Computed values

Within GGA-PBEsol, AuNSr2 in #11 is found to have a unit-cell edge length a of 3.715 Å, a b-axis length of 5.196 Å, a c lattice constant of 9.587 Å, a theoretical density of 7.062 g cm⁻³, a mean NN distance of 2.653 Å and a conventional unit cell angle β of 101.1 deg.
Cd6S2Se3Te in Cm was studied in r²SCAN, where its unit-cell edge length a equals 15.99 Å, its b-axis length equals 4.332 Å and its c lattice constant equals 10.30 Å.
Within r²SCAN, an Ag dopant on a Fe site (Ag_Fe) in FeIn2Se4 in #121 (substitution level 1/5) is found to have a unit-cell edge length a of 5.801 Å, a c lattice constant of 11.64 Å, an average distance from the dopant site to its 4 nearest neighbors of 2.646 Å and a relative change in mean atomic volume of 0.149 %.
Hg substituting for In (site 1 of 4) in In4Al3PAs6 in R3m (1 in 12) was studied in r²SCAN, where its unit-cell edge length a equals 4.150 Å, its c lattice constant equals 71.93 Å, its average distance from the dopant site to its 4 nearest neighbors equals 2.611 Å and its relative change in mean atomic volume equals -0.164 %.